We ran optB88-vdW//rev-vdW-DF2 on the dissociation of adsorbed H$_2$ into 2 H adatoms on Ru(0001) with CO preadsorbed at 9.8 nm⁻² (periodic surface cell of 1.02 square nanometres) (remark: the same calculation in rev-vdW-DF2 missed its lab check on clean surfaces' barriers) and found that its E$_{TS}$ − E$_{IS}$, with the adsorbed reactant as initial state is 0.12 eV, its reverse E$_a$ relative to isolated adsorbed products is 0.72 eV, its apparent activation energy relative to the gas-phase reactant is -0.20 eV and its E$_{TS}$(covered) − E$_{TS}$(clean), both relative to the gas phase is 0.19 eV.
We ran LAK on r2SCAN geometries on a Ga atom (bonded to 4 O; 3.85 Å from the defect) at an O vacancy holding one H (charge -1; as H on metal; the missing O was bonded to 1 In, 1 Ga and 1 Zn; nearest metals In at 2.2 Å, In at 2.6 Å, Ga at 3.3 Å, Zn at 3.6 Å and Ga at 3.8 Å) in amorphous In-Ga-Zn oxide (In:Ga:Zn = 2:1:1) (remark: such values missed their lab check; a learned potential made the glass; it may ionize in a larger cell; metals trap two of the electrons, and in HSE06 such forms are almost never as stable as charge +1; includes a lasting rearrangement of the glass) and found that its ⁷¹Ga NMR quadrupolar coupling parameter C_Q is 10.2 MHz.
We ran a collision-limit estimate on CCSD(T)//PBE0-D3(BJ) on the gas-phase reaction TeH(OSiMe3) → TeH + OSiMe3 (remark: not checked against measurements; spin-orbit coupling is treated only roughly) and found that its upper-limit estimate of log10(k$_∞$ / s⁻¹) at T = 200 °C is -11.7, its upper-limit estimate of log10(k$_∞$ / s⁻¹) at T = 300 °C is -6.6 and its upper-limit estimate of log10(k$_∞$ / s⁻¹) at T = 400 °C is -3.0.
We ran HSE06 hybrid DFT on interstitial Fe (Fe$_{i}$) in diamond-cubic Ge (Fd-3m, #227) (remark: a lower state may be missing; a further charge may be stable; this method missed its lab check) and found that its maximum stable charge state is 1 e and its lowest stable defect charge state is 0.00 e.
When [CoCl$_4$]2− in water (tetrahedral, quartet) is calculated with ωB97M-V/SMD//B3LYP-D4 with 12 explicit outer waters, the total IAO charge on the outer water molecules is -0.40 e.
When H2 adsorbed on a-Si$_3$N$_4$ (4.3 NH$_2$/nm², 4.3 NH/nm²) after the reaction N-H* + WCl$_5$ → N-WCl$_4$* + HCl (1.16 nm² periodic slab model) is calculated with transition-state theory on r2SCAN+rVV10 (remark: not checked against measurements; one patch of a glass that a learned potential made; the slab has a lower form), the log10 of the first-order rate constant for molecular desorption in s⁻¹ at 450 °C is 13.1.
When a C atom (bonded to 3 H and C; one of 2 alike) of intact adsorbed iPrOH on p(2×1)-O/Mo(110) (0.5 ML, threefold hollow) (surface coverage 0.89 nm⁻²) is calculated with r2SCAN on r2SCAN+rVV10 geometries, the ground-state Bader charge of C is -0.04 e.
We ran r2SCAN+rVV10 on Li adatom on a free-standing 1H-WS$_2$ monolayer with a V_S2 column vacancy (top and bottom S of the same column missing) (at the top of the penetration barrier) (remark: the path crosses beside the opening) and found that its deformation energy of the sheet is 2.45 eV.
We ran HISS on a vacancy of In in bixbyite In2O3 (Ia-3) (on the In site with 6 O neighbours at a mean 2.19 Å, net spin 1 μB at charge 0 and 0 μB at charge -1) (remark: one charge is never the lowest (negative U); such values missed their lab check) and found that its Franck–Condon shift d$_{FC}$ in charge state 0, from the geometry of charge state -1 is 1.60 eV, its Huang–Rhys factor on the q = 0 potential energy surface, starting from the q = -1 structure is 45, its effective harmonic phonon energy of the q = 0 potential energy curve in the 0/-1 configuration coordinate diagram is 33 meV, its Franck–Condon shift d$_{FC}$ in charge state -1, from the geometry of charge state 0 is 1.62 eV, its Huang–Rhys factor on the q = -1 potential energy surface, starting from the q = 0 structure is 47 and its effective harmonic phonon energy of the q = -1 potential energy curve in the 0/-1 configuration coordinate diagram is 32 meV.
When an O atom (bonded to 2 In and 2 Ga; 3.25 Å from the defect) at an O vacancy (charge +2; the missing O was bonded to 1 In, 1 Ga and 1 Zn; nearest metals In at 2.8 Å, Zn at 2.9 Å, Ga at 3.1 Å, In at 3.3 Å and Ga at 3.5 Å) in amorphous In-Ga-Zn oxide (In:Ga:Zn = 2:3:1) is calculated with r2SCAN meta-GGA (remark: such values missed their lab check; a learned potential made the glass; includes a lasting rearrangement of the glass), the ¹⁷O quadrupolar coupling constant C_Q is -3.99 MHz and the electric field gradient asymmetry parameter is 0.46.
When interstitial Cu in amorphous HfSiO$_4$ (in charge state +1, mean value across supercells) is calculated with r2SCAN meta-GGA (remark: a learned potential made the glass), the Q$_{Bader}$(Cu) at the initial minimum of the migration path is 0.74 e, the M$_{tot}$ (initial state of migration) is 0 μB, the distance between Cu and the closest neighboring atom in the initial configuration for migration is 1.89 Å and the strain energy of the amorphous host at the initial state of the hop is 0.58 eV.
We ran r2SCAN meta-GGA on an O atom (bonded to 1 In and 2 Ga; 3.96 Å from the defect) at an O vacancy holding one H (charge +1; as H on metal; the missing O was bonded to 1 In, 1 Ga and 1 Zn; nearest metals Zn at 1.8 Å, In at 2.0 Å, Ga at 2.8 Å, Zn at 3.0 Å and Zn at 3.3 Å) in amorphous InGaZnO$_4$ with a low mass density of 5.24 g cm⁻³ (remark: not checked against measurements; a learned potential made the glass; the structure isn't a minimum in HSE06; without the cell's charged background, about 0.2 eV higher per unit of positive charge; with the core hole its sign may differ) and found that its O 1s binding energy shift without final-state effects, relative to the O average in the defect-free film is 0.42 eV and its initial-state ΔBE(O 1s) vs. the same atom without the defect is -0.01 eV.
We ran r2SCAN+rVV10 on a freestanding (010)-oriented ZrO$_2$ thin film 6 cation layers thick, cut from the ferroelectric orthorhombic Pca2_1 phase (polar axis [001], HCl-covered surfaces (1 HCl/27 Å² each)) (remark: not checked against measurements) and found that its mean QTAIM charge of the cations in cation plane 1 from the surface (top and bottom averaged) is 2.63 e, its mean QTAIM charge of the cations in cation plane 2 from the surface (top and bottom averaged) is 2.68 e and its mean QTAIM charge of the cations in cation plane 3 from the surface (top and bottom averaged) is 2.68 e.
When (Y, Ta) co-doped monoclinic Hf$_{0.5}$Zr$_{0.5}$O$_2$ (P21/c) with 6.25% Y and 6.25% Ta on the cation sites (Hf$_{14}$Zr$_{14}$Y$_2$Ta$_2$O$_{64}$ SQS supercell, one configuration, matched to the polar phase's (001) plane at 0% biaxial strain, own lowest-energy orientation) is calculated with GGA-PBEsol (remark: not checked against measurements), the computed band gap (counting any defect levels) is 3.6 eV.
When the reaction Ti(CH3)Cl3* → TiCl3* + CH3* on Si-terminated C49-TiSi2(021) (axes a < c < b) is calculated with RPBE//rev-vdW-DF2 (remark: this method puts whole depositions too far uphill; the surface itself rearranges), the energy of reaction with all species adsorbed separately is -0.97 eV.
When MeNH2 adsorbed on Si(100)-(2×1), with one H on each dimer atom (molecular adsorbate, areal density 0.85 nm⁻²) is calculated with RPBE-D3//r2SCAN+rVV10 (remark: not checked against measurements), the adsorption energy (negative if bound) is -0.26 eV.
When the reaction OH* + EtSH → SEt* + H2O (surface group's replacement) on hydroxylated hexagonal La$_2$O$_3$(0001) at a coverage of 10.0 OH per nm² (1.20 nm² simulation cell) is calculated with HSE06-D3(BJ)//r2SCAN+rVV10 (remark: not checked against measurements; the product isn't quite the equation's), the E(separated products) − E(separated reactants) is -0.48 eV, the E(adsorbed products) − E(separated reactants), before desorption is -1.06 eV and the energy required to desorb the gaseous product is 0.58 eV.
We ran a mean-field microkinetic model on rev-vdW-DF2 (worse than guessing on published processes) on thermal ALD of Ir on Ir(111) from Ir(CH2CHCHCH2)Cp, then O2, then H2 (doses: 10 Pa for 2 s then 100 Pa for 10 s then 100 Pa for 10 s, with 5 s purges) (remark: this model missed its lab check; the model has no sink for the precursor's carbon, so any that stays limits growth; rests on which adsorbates are assumed to crowd each other; the precursor may go on decomposing, so the real window may end far lower; the film may be impure) and found that its onset temperature of the ALD window in a scan from 50 to 400 °C is 225 °C.
When gaseous CF2Br2 (name: dibromodifluoromethane) is calculated with ωB97M-V//ωB97X-D3(BJ), the Br 4p component of the MO hosting the attached electron after geometry relaxation of the anion is 53 %, the C 2s component of the MO hosting the attached electron after geometry relaxation of the anion is 19 %, the C 2p component of the MO hosting the attached electron after geometry relaxation of the anion is 17 %, the F 2p component of the MO hosting the attached electron after geometry relaxation of the anion is 6 %, the added-electron orbital character not attributable to occupied free-atom shells (geometry-optimized anion) is 4 % and the root-mean-square radius of the excess electron's orbital at the optimized anion geometry is 2.1 Å.
When the reaction PH* → P* + H* (decomposition of an adsorbed fragment; the group's H moves to a surface Si atom that is two bonds from its site) bridging the two atoms of one dimer (Si and Si) on otherwise clean Si0.5Ge0.5(001)-2×1, strained to the lattice of Si (−2.0%) (2.36 nm² cell) is calculated with r2SCAN+rVV10 (remark: one random arrangement of the alloy), the transition-state interatomic distance of the H–Si bond made in the reaction is 1.68 Å, the R(P-H) in the transition-state geometry, bond broken is 2.06 Å and the lower bound on the magnitude of the imaginary frequency at the transition state is 731 cm⁻¹.
We ran one-shot HSE06 on r2SCAN+rVV10 orbitals and geometries on a free-standing (100) film of 7 cation layers cut from polar orthorhombic (Pca21) HfO2 (polar axis c, bare) (remark: this method missed its lab check; the k-mesh can miss a band edge) and found that its ionization energy from the bulk VBM averaged over both surfaces is 8.80 eV.
We ran r2SCAN with HSE06 band edges on Mn incorporated on the Ta sublattice (Mn$_{Ta}$) in B-Ta$_2$O$_5$ (under the most favourable growth conditions for the dopant, Δμ_Mn = -4 eV and Δμ_Ta = -8.07 eV relative to the elemental phases) (remark: not checked against measurements) and found that its formation energy with the Fermi level at midgap is 1.20 eV.
We ran ωB97X-D3(BJ) on gaseous MoCl(NCMe) (name: (acetonitrile)chloromolybdenum) (remark: a ground state's spin is unsure) and found that its distance between the molybdenum and chlorine atoms is 2.343 Å, its distance between the molybdenum and nitrogen atoms is 2.136 Å and its angle subtended at Mo by Cl and N is 180 degrees.
When Re incorporated on the Si sublattice (Re$_{Si}$) in alpha-quartz SiO$_2$ (P3$_2$21, #154) (μ$_{tot}$(q = +1) = 2 μB, μ$_{tot}$(q = 0) = 1 μB) is calculated with HISS (remark: this method missed its lab check), the (0/+1) defect level above the top of the valence band is 4.43 eV and the (0/+1) defect level below the bottom of the conduction band is 4.54 eV.